compound  symmetry  functional  remark  result
cesium cadmium sulfide Cs2Cd2S3  C2/m, monoclinic  r2SCAN+SOC  -  valence-band spin splitting 0.00 meV; valence-band spin-splitting coefficient α 0.00 eV Å; conduction-band spin splitting 0.00 meV; SOC-induced spin-splitting parameter α (conduction band) 0.00 eV Å
potassium samarium terbium telluride K4Sm3TbTe8  R-3m, rhombohedral  HSE  4f levels left out  calculated E_gap with SO coupling 1.56 eV
scandium bismuth telluride Sc4Bi3Te  Cmmm, orthorhombic  r2SCAN+rVV10  -  incompressibility 67 GPa
rubidium promethium samarium sulfide Rb3Pm2SmS6  C2/m, monoclinic  r2SCAN+rVV10  -  me* (DOS) 1.4 m₀; effective density of states for electrons at T = 300 K 4e+19 per cm³; energy offset of the second conduction band from the first 0.38 eV; mh 0.91 m₀; valence-band density-of-states effective mass 1.8 m₀; effective density of states in the valence band at 300 K 6e+19 per cm³
Y2Ni2Pt5Zn intermetallic  P4/mbm, tetragonal  r²SCAN  -  μ0M 0.047 T; spin polarization at the Fermi level -32 %
C16H15BrN2O2  Cc, monoclinic  r2SCAN+rVV10  -  energy above the convex hull 175 meV per atom; cohesive energy 5.05 eV per atom; volumetric mass density 1.71 g/cm^3
manganese ruthenium germanide Mn5Ru6Ge  Cmmm, orthorhombic  r²SCAN  -  mean Bader atomic volume of manganese 10.0 Å³; mean Bader atomic volume of ruthenium 16.4 Å³; mean Bader atomic volume of germanium 12.7 Å³
strontium nickel palladium arsenide SrNiPdAs2  P4/nmm, tetragonal  r²SCAN  -  n(As 4p) per atom summed over filled states 3.9; occupied As 4p band center relative to the Fermi level -3.74 eV
Pt2FeGa intermetallic  I4/mmm, tetragonal  r²SCAN  -  magnetic moment per atom 0.9 μB/atom
indium uranium bromide In3UBr6  P2_1/c, monoclinic  r2SCAN+U  -  ΔEf -1.2 eV per atom
AgBrSeSr  R-3m, rhombohedral  r2SCAN+rVV10 shifted to the HSE06 gap  -  static refractive index n(0) 2.18; optical dielectric constant 4.77; n at 589 nm 2.32; double refraction at long wavelengths 0.030; optical anisotropy Δn (589 nm) 0.062; threshold energy for direct absorption of 1 per micrometer 2.51 eV
molybdenum manganese boride Mo2MnB2  Immm, orthorhombic  r²SCAN  -  avg. Bader charge (Mo) 0.73 e; avg. Bader charge (Mn) 0.33 e; avg. Bader charge (B) -0.90 e